DFT (PBEsol) predicts that the Sb_Co defect in L12 TaCo3 (1 out of 24) (remark: doubtful) has a substitution energy of 0.87 eV. r2SCAN meta-GGA predicts that the Ga_Sn defect in Hf6MnSn2 (space group P-62m) (1 out of 6) (remark: doubtful) has a substitution energy of -0.08 eV. HSE06 hybrid DFT predicts that the Mn_Bi defect (site 1 of 2) in monoclinic barium bismuth oxide (space group C2/m) (1 out of 6) (remark: doubtful: it includes the strain energy of another functional's geometry) has a substitution energy of -1.30 eV. OFR2 predicts that the Y_Hf defect in Co2HfSi2 (space group I4/mmm) (1 out of 5) (remark: doubtful: it includes the strain energy of another functional's geometry) has a substitution energy of -0.26 eV. DFT (PBEsol) predicts that the Si_Ir defect in L10 VIr (space group P4/mmm) (1 out of 16) has a substitution energy of -0.35 eV. DFT-LDA predicts that Bi substituting for Sn in ScFe2SnO6 (space group R3) (1 in 4) (remark: doubtful: it includes the strain energy of another functional's geometry) has a substitution energy of 0.95 eV. PET-OMat-S (machine-learned potential) predicts that the As_S defect (site 2 of 2) in a sheet of ZrS2I2 (1 out of 12) has a substitution energy of 1.37 eV. r2SCAN+D3(BJ)-ATM+SOC gives the Si_Al defect (site 5 of 6) in Al3N2P (space group Cm) (1 out of 36) (remark: doubtful: the cell isn't fully relaxed) a substitution energy of 1.40 eV. r2SCAN meta-GGA gives the Al_Ga defect (site 2 of 5) in Rh3Ga5 (space group P-1) (1 out of 20) a substitution energy of -0.52 eV. DFT (PBEsol) predicts that the Sr_Ba defect in Ba2TiSnO6 (space group Amm2) (1 out of 6) has a substitution energy of 0.06 eV. DFT (PBEsol) predicts that Au substituting for Ni in PdNiGe (space group P4/nmm) (1 in 8) has a substitution energy of 1.56 eV. r2SCAN+D3(BJ)-ATM gives Ga substituting for Nb in LaNbO4 (space group I41/a) (1 in 8) a substitution energy of 8.43 eV. r2SCAN+SOC gives the S_Te defect (site 3 of 3) in Zr5Te6 (space group P-3m1) (1 out of 18) (remark: doubtful: it includes the strain energy of another functional's geometry) a substitution energy of -0.92 eV. DFT (PBEsol) predicts that the Ga_Zn defect (8-fold site) in Ir2AuZn3 (space group C2/m) (1 out of 12) has a substitution energy of -0.34 eV. DFT (PBEsol) predicts that the Ta_Nb defect (site 1 of 2) in Nb3CN2 (space group R32) (1 out of 24) has a substitution energy of 0.03 eV. MACE-MPA-0 (machine-learned potential) gives the N_C defect (site 1 of 4) in ordered Si3.5Ge1.5C2 (space group P1) (1 out of 8) a substitution energy of -1.07 eV. MACE-MPA-0 (machine-learned potential) predicts that the Se_O defect (site 3 of 5) in barium titanium oxide (space group C2221) (1 out of 18) has a substitution energy of 4.32 eV. r2SCAN+rVV10 gives the Ag_Cu defect (site 1 of 2) in RhCu3 (space group I4/mmm) (1 out of 24) a substitution energy of 0.58 eV. r2SCAN meta-GGA predicts that the C_N defect in Hf5BN4 (space group I4/m) (1 out of 12) (remark: doubtful) has a substitution energy of 1.31 eV. DFT (PBEsol) predicts that the Cd_Cu defect in Cu2Al3 (space group P-3m1) (1 out of 12) has a substitution energy of 1.93 eV. DFT (PBEsol) gives the Ba_Sr defect in Sr2Pd6BSi (space group R-3m) (1 out of 8) a substitution energy of 0.32 eV. r2SCAN+D3(BJ) predicts that Br substituting for O (2-fold site) in BaSi4O9 (space group P-6c2) (1 in 18) has a substitution energy of 7.24 eV. r2SCAN meta-GGA predicts that Bi substituting for Cu in L11 PtCu (space group R-3m) (1 in 16) has a substitution energy of 1.10 eV. DFT (PBEsol) gives the Ag_Mg defect (next to 8 Mg and 6 Zn) in Mg4Zn3 (space group R-3) (1 out of 16) a substitution energy of -0.65 eV. DFT (PBEsol) gives the Ni_Rh defect in Mg4IrRhSn2 (space group P-6m2) (1 out of 4) (remark: doubtful) a substitution energy of 0.59 eV. DFT (PBEsol) predicts that In substituting for Ag (10-fold site) in Ag3Te2 (space group P2) (1 in 18) has a substitution energy of -0.28 eV. r2SCAN+SOC predicts that the Mo_Ti defect (site 3 of 4) in Ti4Nb3VN8 (space group Cm) (1 out of 12) has a substitution energy of 3.35 eV. DFT-LDA gives the Sn_In defect (site 2 of 3) in BiIn3Se6 (space group P21/m) (1 out of 12) (remark: doubtful: it includes the strain energy of another functional's geometry) a substitution energy of 0.78 eV. rev-vdW-DF2 predicts that the Cd_La defect (site 2 of 2) in α-La2W2O9 (1 out of 4) (remark: doubtful: it includes the strain energy of another functional's geometry) has a substitution energy of 9.14 eV. r2SCAN meta-GGA predicts that the Pb_Fe defect in tetrataenite (NiFe) (1 out of 16) has a substitution energy of 1.99 eV. BEEF-vdW gives Sb substituting for Sn in Pd6SnBi2 (space group Cm) (1 in 4) (remark: doubtful: it includes the strain energy of another functional's geometry) a substitution energy of 0.37 eV. r2SCAN meta-GGA gives Cl substituting for O in NiC4N2H8O4 (space group C2/m) (1 in 8) (remark: doubtful: it includes the strain energy of another functional's geometry) a substitution energy of 3.09 eV.